Computed values

Within PBE, the neutral C_i defect in C3NSc4 (space group Pm-3m) (32-atom supercell) is found to have a near-Fermi-level density of states (DOS, window half-width ≈ 0.4 eV) of 0.502 states/eV per atom. Within PBE, a 2D slab of Hf2Se6V is found to have a near-Fermi-level density of states (DOS, window half-width ≈ 0.4 eV) of 0.434 states/eV per atom, a spin polarization near the Fermi level of 74.67 % and a largest on-site spin moment of 1.208 μB. Within vdW-DF-cx, As3BrCl2Mn2P2 (space group Cm) is found to have a near-Fermi-level density of states (DOS, window half-width ≈ 0.4 eV) of 0.223 states/eV per atom, a spin polarization near the Fermi level of 17.79 % and a largest on-site spin moment of 4.039 μB. Within PBEsol, Mg substituting for Na in NaAlSi (space group P4/nmm) (6.25% Mg) is found to have a near-Fermi-level density of states (DOS, window half-width ≈ 0.4 eV) of 0.178 states/eV per atom. Hf3Zr4ON6 (space group P1) (far pair) was studied in r2SCAN+D3(BJ)-ATM, where its near-Fermi-level density of states (DOS, window half-width ≈ 0.4 eV) equals 0.311 states/eV per atom. Within r2SCAN+rVV10, Ge substituting for Sb (5-fold site) in LaPd2Sb2 (space group P4/nmm) (25% Ge) is found to have a near-Fermi-level density of states (DOS, window half-width ≈ 0.4 eV) of 0.433 states/eV per atom. Within AM05, the Bi_Nb defect in C4NbTaW2 (space group P3m1) (on 1 of 4 sublattice sites) is found to have a near-Fermi-level density of states (DOS, window half-width ≈ 0.4 eV) of 0.362 states/eV per atom. TiWAl6 (space group P4/mmm) was studied in AM05, where its near-Fermi-level density of states (DOS, window half-width ≈ 0.4 eV) equals 0.366 states/eV per atom. Ag5Mg3 (space group C222) was studied in r²SCAN, where its near-Fermi-level density of states (DOS, window half-width ≈ 0.4 eV) equals 0.272 states/eV per atom. The neutral V_Hf defect in C2HfN2Ti3 (space group Pmm2) (32-atom supercell) was studied in LDA, where its near-Fermi-level density of states (DOS, window half-width ≈ 0.4 eV) equals 0.220 states/eV per atom. The N_C defect in C2Cu2MgZr (space group P4/mmm) (12.5% N substitution) was studied in PBE, where its near-Fermi-level density of states (DOS, window half-width ≈ 0.4 eV) equals 0.454 states/eV per atom. A neutral S vacancy (site 4 of 7) in Nb2W2S7Se (space group P3m1) (36-atom cell) was studied in GFN1-xTB (tight binding) (remark: doubtful: the average over energy may be far from the value at the Fermi level itself, and can even change the other way), where its near-Fermi-level density of states (DOS, window half-width ≈ 0.4 eV) equals 0.546 states/eV per atom. The P_S defect (site 6 of 8) in Mo2NbS8W (space group P1) (on 1 of 16 sublattice sites) was studied in r²SCAN, where its near-Fermi-level density of states (DOS, window half-width ≈ 0.4 eV) equals 0.275 states/eV per atom. Within r2SCAN+SOC, Mo substituting for Ta (site 2 of 2) in ZrTa4C5 (space group C2/m) (1 in 12) is found to have a near-Fermi-level density of states (DOS, window half-width ≈ 0.4 eV) of 0.267 states/eV per atom. The Co_Si defect (site 1 of 3) in ordered Sn0.25Si0.25Ge0.5 (space group Pm) (on 1 of 6 sublattice sites) was studied in r2SCAN+rVV10, where its near-Fermi-level density of states (DOS, window half-width ≈ 0.4 eV) equals 0.220 states/eV per atom. Within PBEsol, Fe4HfW (space group P6_3mc) (remark: doubtful) is found to have a near-Fermi-level density of states (DOS, window half-width ≈ 0.4 eV) of 1.251 states/eV per atom, a spin polarization near the Fermi level of 1.80 % and a largest on-site spin moment of 1.064 μB. The Cu_Si defect in AsNbSi (space group P4/nmm) (on 1 of 8 sublattice sites) was studied in PBEsol, where its near-Fermi-level density of states (DOS, window half-width ≈ 0.4 eV) equals 0.328 states/eV per atom. Co2Si (space group Pnma) was studied in r²SCAN, where its near-Fermi-level density of states (DOS, window half-width ≈ 0.4 eV) equals 0.661 states/eV per atom, its spin polarization near the Fermi level equals -30.48 % and its largest on-site spin moment equals 1.045 μB. CrMoTe4 (space group P-6m2) was studied in LDA, where its near-Fermi-level density of states (DOS, window half-width ≈ 0.4 eV) equals 0.330 states/eV per atom and its largest on-site spin moment equals 0.002 μB. The neutral V_Si defect in fluorite-type CoSi2 (space group Fm-3m) (48-atom supercell) was studied in PBE, where its near-Fermi-level density of states (DOS, window half-width ≈ 0.4 eV) equals 0.438 states/eV per atom. Within PBEsol, Mo substituting for Ti in Hf3TiC4 (space group Pmmm) (1 in 4) is found to have a near-Fermi-level density of states (DOS, window half-width ≈ 0.4 eV) of 0.219 states/eV per atom. A neutral C vacancy (next to 2 Nb and 4 Ta) in TaNbC2 (space group P4/mmm) (32-atom cell) was studied in LDA, where its near-Fermi-level density of states (DOS, window half-width ≈ 0.4 eV) equals 0.352 states/eV per atom. The Ni_Pt defect in half-Heusler BiLuPt (space group F-43m) (12.5% Ni substitution) was studied in SCAN, where its near-Fermi-level density of states (DOS, window half-width ≈ 0.4 eV) equals 0.065 states/eV per atom. CGeSi2 (space group P-4m2) was studied in GFN1-xTB (tight binding), where its near-Fermi-level density of states (DOS, window half-width ≈ 0.4 eV) equals 0.112 states/eV per atom. Within LDA (VWN), Fe2Ga4Ge4MoW (space group I-42m) is found to have a near-Fermi-level density of states (DOS, window half-width ≈ 0.4 eV) of 0.714 states/eV per atom, a spin polarization near the Fermi level of -22.99 % and a largest on-site spin moment of 1.578 μB. The neutral Mg_Li defect (site 1 of 6) in Li11Mg (space group P-6m2) (48-atom supercell) was studied in PBE, where its near-Fermi-level density of states (DOS, window half-width ≈ 0.4 eV) equals 0.425 states/eV per atom. Within PBE, Ge2PbSi (space group R3m) is found to have a near-Fermi-level density of states (DOS, window half-width ≈ 0.4 eV) of 0.182 states/eV per atom. The N_C defect (site 2 of 4) in C7Nb2Ta5 (space group C2/m) (14.3% N substitution) was studied in revTPSS, where its near-Fermi-level density of states (DOS, window half-width ≈ 0.4 eV) equals 0.330 states/eV per atom. A 2D slab of NbSe12Sn4Ta was studied in PBE+rVV10L, where its near-Fermi-level density of states (DOS, window half-width ≈ 0.4 eV) equals 0.283 states/eV per atom. The neutral V_Ga defect in AlAsGaN (space group R3m) (28-atom supercell) was studied in PBE, where its near-Fermi-level density of states (DOS, window half-width ≈ 0.4 eV) equals 0.125 states/eV per atom. Pd substituting for Co in HfCoNiSi2 (space group I-4m2) (1 in 5) was studied in PBE, where its near-Fermi-level density of states (DOS, window half-width ≈ 0.4 eV) equals 0.594 states/eV per atom, its spin polarization near the Fermi level equals -1.94 % and its largest on-site spin moment equals 0.425 μB. S2Ti (space group P-3m1) was studied in PBE+D3(BJ), where its near-Fermi-level density of states (DOS, window half-width ≈ 0.4 eV) equals 0.220 states/eV per atom.